## orthorhombic Ta2O5(010) [Cmmm], 19.7 Å thin film
r2SCAN results
electron affinity: 4.48 eV
experimental value: Ta2O5 (phase not stated): electron affinity 3.3 eV

## wurtzite GaAs(11-20), 6.0 Å thin film
PBEsol results
electron affinity: 4.53 eV
experimental value: GaAs (F-43m): electron affinity 4.07 eV (300 K)

## chalcopyrite CuTlSe2(110), 4.1 Å thin film
LDA results
electron affinity: 4.74 eV

## BiSbSe3 [R3m], sheet, 3 layers
PBE+D3(BJ) results
remark: doubtful
electron affinity: 5.08 eV

## Al4Te2SeS, atomically thin sheet
HSE06+D3(BJ) results
electron affinity: 3.62 eV

## orthorhombic GaAl4As5(100) [Imm2], 8.0 Å thin film
rSCAN results
electron affinity: 4.19 eV

## rhombohedral InAlPAs(11-20) [R3m], 12.4 Å thin film
HSE06 results
electron affinity: 3.81 eV

## orthorhombic Sb2Se3 [Pnma], atomically thin sheet, 3 ML
r²SCAN+rVV10 results
electron affinity: 4.21 eV
experimental value: Sb2Se3 (Pnma): electron affinity 4.15 eV

## trigonal ScAlN2(11-20) [P3m1], 8.3 Å thin film
PBEsol results
electron affinity: 2.17 eV

## InVC2 [R3m], (11-20) surface, 8.5 Å film
revPBE results
electron affinity: 3.74 eV

## ZrTiO4, thin film exposing the (100) face, thickness ≈ 10 Å, Se substituted for the outermost O
HSE06 results
electron affinity: 4.24 eV

## hexagonal BAs [P6_3/mmc], atomically thin sheet, 1-layer slab
vdW-DF-cx results
electron affinity: 4.22 eV

## monoclinic SnPtS2Se2 [Pm], atomically thin sheet, 1-layer slab
PBE+D3(BJ) results
remark: doubtful
electron affinity: 4.96 eV

## Cd2P3I [C2/c], (001) surface, 7.4 Å film
revPBE results
remark: doubtful: a missing or small moment may come from starting with too little spin, or none
electron affinity: 4.50 eV

## rhombohedral In2SeS [R3m], atomically thin sheet, 2 ML
PBE results
remark: doubtful
electron affinity: 4.88 eV

## trigonal InGaAlAs3(11-20) [P3m1], 4.2 Å thin film
HSE06 results
electron affinity: 3.34 eV